First-principles data

Y + La system (two neutral atoms in free space), lowest-lying state found, measured from the free-atom dissociation limit | scalar-relativistic MP2 (remark: not checked against measurements) | interaction energy (1.4 Å apart): 57.47 eV | interaction energy (1.5 Å apart): 38.61 eV | interaction energy (1.6 Å apart): 25.74 eV | interaction energy (1.8 Å apart): 10.78 eV | interaction energy (2 Å apart): 3.214 eV | interaction energy (2.2 Å apart): -0.169 eV
an isolated pair of neutral Ga and Hf atoms, lowest electronic state found, relative to the separate atoms | scalar-relativistic PBE0 (remark: not checked against measurements) | interaction energy (0.35 Å apart): 7833.6 eV | interaction energy (0.4 Å apart): 5276.6 eV | interaction energy (0.45 Å apart): 3687.0 eV | interaction energy (0.5 Å apart): 2646.4 eV | interaction energy (0.6 Å apart): 1415.5 eV | interaction energy (0.7 Å apart): 771.6 eV
Ba + Bi system (two neutral atoms in free space), lowest-lying state found, measured from the free-atom dissociation limit | scalar-relativistic CCSD(T) (remark: not checked against measurements; lacks spin-orbit coupling, which matters here) | interaction energy (1.2 Å apart): 183.3 eV | interaction energy (1.3 Å apart): 127.2 eV | interaction energy (1.4 Å apart): 89.40 eV | interaction energy (1.5 Å apart): 63.23 eV | interaction energy (1.6 Å apart): 44.75 eV | interaction energy (1.8 Å apart): 22.26 eV
an isolated pair of neutral Ag and Re atoms, lowest electronic state found, relative to the separate atoms | scalar-relativistic PBE0 (remark: not checked against measurements; lacks spin-orbit coupling, which matters here) | interaction energy (1.8 Å apart): 7.689 eV | interaction energy (2 Å apart): 2.514 eV | interaction energy (2.2 Å apart): 0.276 eV | interaction energy (2.4 Å apart): -0.621 eV
As + Rb system (two neutral atoms in free space), lowest-lying state found, measured from the free-atom dissociation limit | scalar-relativistic MP2 (remark: not checked against measurements) | interaction energy (2.6 Å apart): -0.158 eV | interaction energy (2.8 Å apart): -0.544 eV
Be + Ti system (two neutral atoms in free space), lowest-lying state found, measured from the free-atom dissociation limit | scalar-relativistic PBE0 (remark: not checked against measurements) | interaction energy (1.3 Å apart): 5.700 eV | interaction energy (1.4 Å apart): 4.181 eV | interaction energy (1.5 Å apart): 3.103 eV | interaction energy (1.6 Å apart): 2.032 eV | interaction energy (1.8 Å apart): 0.588 eV | interaction energy (2 Å apart): -0.109 eV
Mg + As system (two neutral atoms in free space), lowest-lying state found, measured from the free-atom dissociation limit | scalar-relativistic r2SCAN (remark: not checked against measurements) | interaction energy (0.2 Å apart): 7590.8 eV | interaction energy (0.25 Å apart): 4782.2 eV | interaction energy (0.3 Å apart): 3131.3 eV | interaction energy (0.35 Å apart): 2122.3 eV | interaction energy (0.4 Å apart): 1484.6 eV | interaction energy (0.45 Å apart): 1072.8 eV
an isolated pair of neutral Li and As atoms, lowest electronic state found, relative to the separate atoms | scalar-relativistic r2SCAN (remark: not checked against measurements) | interaction energy (0.8 Å apart): 49.71 eV | interaction energy (0.9 Å apart): 31.90 eV | interaction energy (1 Å apart): 21.29 eV | interaction energy (1.1 Å apart): 14.67 eV | interaction energy (1.2 Å apart): 10.32 eV | interaction energy (1.3 Å apart): 7.344 eV
C + Bi system (two neutral atoms in free space), lowest-lying state found, measured from the free-atom dissociation limit | scalar-relativistic ωB97M-V (remark: not checked against measurements; lacks spin-orbit coupling, which matters here) | interaction energy (1.4 Å apart): 7.765 eV | interaction energy (1.5 Å apart): 3.123 eV | interaction energy (1.6 Å apart): 0.250 eV | interaction energy (1.8 Å apart): -2.276 eV | interaction energy (2 Å apart): -2.665 eV
Co + Bi system (two neutral atoms in free space), lowest-lying state found, measured from the free-atom dissociation limit | scalar-relativistic CCSD(T) (remark: not checked against measurements) | interaction energy (0.8 Å apart): 495.9 eV | interaction energy (0.9 Å apart): 308.5 eV
C + Ga system (two neutral atoms in free space), lowest-lying state found, measured from the free-atom dissociation limit | scalar-relativistic ωB97M-V (remark: not checked against measurements) | interaction energy (0.9 Å apart): 46.40 eV | interaction energy (1 Å apart): 29.17 eV | interaction energy (1.1 Å apart): 17.80 eV | interaction energy (1.2 Å apart): 10.26 eV | interaction energy (1.3 Å apart): 5.340 eV | interaction energy (1.4 Å apart): 2.215 eV
an isolated pair of neutral Cd and Os atoms, lowest electronic state found, relative to the separate atoms | scalar-relativistic LDA (remark: not checked against measurements; lacks spin-orbit coupling, which matters here) | interaction energy (1.8 Å apart): 7.571 eV | interaction energy (2 Å apart): 2.103 eV | interaction energy (2.2 Å apart): -0.025 eV | interaction energy (2.4 Å apart): -0.774 eV | interaction energy (2.6 Å apart): -0.957 eV